First-principles data

Formula, System, Theory, Remark, Core-level C 1s binding-energy shift (relative to C bonded to H and 2 O in gaseous HCOOH) [eV]
α-cristobalite SiO2(101) surface with 4.9 single silanol groups per nm², "C atom (in C8H12HfNO2; bonded to H and 2 O) of the adsorbed product of the step O-Hf(C5H5)(NMe2)2* + HCOOH → O-Hf(C5H5)(NMe2)(O2CH)* + HNMe2 (earlier: HfCp(NMe2)3 binds at O-H and loses NMe2 as HNMe2), surface concentration Γ = 0.61 nm⁻²", HSE06 ΔSCF on r²SCAN+rVV10 geometries, "not checked against measurements; the product may have lower forms; less sure, as electrons probably drifted into a level that the hole pulls down", -1.21